r2SCAN ΔSCF on r2SCAN+rVV10 geometries gives a surface Zn atom (bonded to 3 S, and to O of the adsorbate; 0.3 Å below the adsorbate-free surface's top heavy atom; one of 2 alike) beside intact adsorbed MoO2Cl2 on bare zinc-blende ZnS(110) (surface coverage 0.82 nm⁻²) (remark: its lab check passed, but had no case like this; its calibration, in a metal, may not carry over) a binding energy E$_b$ of the zinc 2p3/2 level with respect to the vacuum level of the surface without adsorbates (calibrated to one measured line) of 1027.19 eV. HSE06 ΔSCF on r2SCAN+rVV10 geometries predicts that a surface Zn atom (bonded to H and 2 O; 0.3 Å above the adsorbate-free surface's top heavy atom) beside reacted Si2H6 (split into H4Si2 (on O and Zn) and 2 × H (on Zn)) on clean wurtzite ZnO(10$\bar{1}$0) (surface coverage 0.75 nm⁻²) (remark: its lab check passed, but had no case like this; its calibration, in a metal, may not carry over; other products may be lower) has a binding energy E$_b$ of the zinc 2p3/2 level with respect to the vacuum level of the surface without adsorbates (calibrated to one measured line) of 1026.55 eV.